With PBEsol, we obtain for CCr6Cu2N (space group Fm-3m, No. 225) a crystal density of 7.276 g cm⁻³, an average nearest-neighbor distance of 2.029 angstrom, a unit-cell edge length a of 7.516 angstrom, a N–neighbour distance averaged over the 6 closest atoms of 1.870 angstrom and a C–neighbour distance averaged over the 6 closest atoms of 1.888 angstrom.
Calculations on Mg2Ir5CoB2 (space group P4/mbm) with PBEsol yield a crystal density of 14.41 g cm⁻³, an average nearest-neighbor distance of 2.279 angstrom, a unit-cell edge length a of 9.340 angstrom, a cell length c of 2.880 angstrom and a Co–neighbour distance averaged over the 8 closest atoms of 2.547 angstrom.
With PBEsol, we obtain for In2SeS (space group Pmn21) a crystal density of 5.785 g cm⁻³, an average nearest-neighbor distance of 2.568 angstrom, a unit-cell edge length a of 4.038 angstrom, a length of lattice vector b of 4.465 angstrom, a cell length c of 10.85 angstrom and a S–neighbour distance averaged over the 3 closest atoms of 2.569 angstrom.
Calculations on the Al-In compound Al3In (space group I4/mmm, No. 139) with PBE yield a crystal density of 4.226 g cm⁻³, an average nearest-neighbor distance of 2.977 angstrom, a unit-cell edge length a of 4.211 angstrom, a cell length c of 8.676 angstrom, an In–neighbour distance averaged over the 12 closest atoms of 3.008 angstrom and an Al–neighbour distance averaged over the 12 closest atoms of 3.008 angstrom.
With PBE, we obtain for Ba3SrPb4 (space group Cm) a crystal density of 6.686 g cm⁻³, an average nearest-neighbor distance of 3.402 angstrom, a unit-cell edge length a of 10.63 angstrom, a length of lattice vector b of 9.655 angstrom, a cell length c of 6.958 angstrom and a β angle of the conventional unit cell of 112.4 degrees.
Calculations on the Mo-W-Co-Ir compound MoW5CoIr (space group Pmm2, No. 25) with PBE yield a crystal density of 17.12 g cm⁻³, an average nearest-neighbor distance of 2.540 angstrom, a unit-cell edge length a of 4.982 angstrom, a length of lattice vector b of 4.983 angstrom, a cell length c of 4.947 angstrom and a Mo–neighbour distance averaged over the 14 closest atoms of 2.890 angstrom.
With PBEsol, we obtain for Ga4InN8Sc2Y (space group I-4m2, No. 119) a crystal density of 5.333 g cm⁻³, an average nearest-neighbor distance of 2.016 angstrom, a unit-cell edge length a of 6.678 angstrom, a cell length c of 9.561 angstrom, an In–neighbour distance averaged over the 4 closest atoms of 2.154 angstrom and an Y–neighbour distance averaged over the 4 closest atoms of 2.186 angstrom.
With PBE, we obtain for AlGa2Sb3 (space group Imm2) a crystal density of 4.894 g cm⁻³, an average nearest-neighbor distance of 2.691 angstrom and an Al–neighbour distance averaged over the 4 closest atoms of 2.696 angstrom.
With PBEsol, we obtain for KNa2AuO (potassium sodium gold oxide) (space group P4/mmm, No. 123) a crystal density of 4.500 g cm⁻³, an average nearest-neighbor distance of 2.547 angstrom, a K–neighbour distance averaged over the 2 closest atoms of 2.618 angstrom and a Na–neighbour distance averaged over the 2 closest atoms of 2.292 angstrom.
With r2SCAN, we obtain for BaSr2Ti3O9 (barium strontium titanium oxide) (space group P-3m1, No. 164) a crystal density of 5.444 g cm⁻³, an average nearest-neighbor distance of 2.126 angstrom, a unit-cell edge length a of 5.570 angstrom, a cell length c of 6.815 angstrom, a Ba–neighbour distance averaged over the 12 closest atoms of 2.798 angstrom and a Sr–neighbour distance averaged over the 12 closest atoms of 2.777 angstrom.
Calculations on Mg6ZnCdS8 (space group P-1) with r2SCAN yield a crystal density of 3.391 g cm⁻³, an average nearest-neighbor distance of 2.588 angstrom, a unit-cell edge length a of 6.385 angstrom, a length of lattice vector b of 7.378 angstrom, a cell length c of 7.382 angstrom and a Zn–neighbour distance averaged over the 6 closest atoms of 2.584 angstrom.
With PBE+D3(BJ), we obtain for In4S3Se (space group R3m, No. 160) a crystal density of 4.879 g cm⁻³, an average nearest-neighbor distance of 2.567 angstrom, a unit-cell edge length a of 3.926 angstrom, a cell length c of 48.53 angstrom, a Se–neighbour distance averaged over the 3 closest atoms of 2.633 angstrom and a S–neighbour distance averaged over the 3 closest atoms of 2.544 angstrom.